Computed values

When Si–O bond cleavage in Si(OH)3-OGe(OH)3, a cluster model of oxidized SiGe, via acidic hydrolysis with H3O⁺ in aqueous solution (3 additional explicit water molecules, 1 M etchant, associative mechanism) is calculated with ωB97M-V/SMD//B3LYP-D4 (remark: this method missed its lab check; probably too high, as the hydronium must stay beside the bond), the largest free energy barrier at 25 °C measured from the reactants or any preceding minimum is 83.0 kJ/mol, the decadic logarithm of the Eyring–Polanyi rate per bond in s⁻¹ at 25 °C with etchant at 1 mol dm⁻³ is -1.8 and the log10 of the bimolecular Eyring rate constant per bond (L mol⁻¹ s⁻¹, 25 °C, dilute limit) is -1.8.
When aqueous Si-O scission with F⁻ as the etching species (Si(OSiH3)(OH)F-OSiH3 cluster for SiO2) (3 additional explicit water molecules, 1 M etchant, associative mechanism) is calculated with PBE0-D3(BJ)/SMD//B3LYP-D4 (remark: this method missed its lab check), the largest free energy barrier at 25 °C measured from the reactants or any preceding minimum is 69.0 kJ/mol and the decadic logarithm of the Eyring–Polanyi rate per bond in s⁻¹ at 25 °C with etchant at 1 mol dm⁻³ is 0.7.
We ran PBE0-D3(BJ)/SMD//B3LYP-D4 on H2SO4 attack on a Si(OH)3-OSi(OH)3 cluster representing SiO2 with Si–O bond rupture in aqueous medium (extra explicit H2O: 3, etchant: 1 mol/L, preassociated, mechanism: associative, path: alternative to lowest found) (remark: this method missed its lab check) and found that its largest free energy barrier at 25 °C measured from the reactants or any preceding minimum is 75.8 kJ/mol.
We ran r2SCAN-D4/SMD//B3LYP-D4 on the aqueous reaction Si(NHSiH3)2(NH2)-NHSiH3 + F⁻ (Si–N cleavage, SiN_x cluster model) (3 additional explicit water molecules, 1 M etchant, associative mechanism) (remark: this method missed its lab check; ωB97M-V's Si-N barriers are far below those from measured etch rates) and found that its largest free energy barrier at 25 °C measured from the reactants or any preceding minimum is 69.8 kJ/mol and its decadic logarithm of the Eyring–Polanyi rate per bond in s⁻¹ at 25 °C with etchant at 1 mol dm⁻³ is 0.6.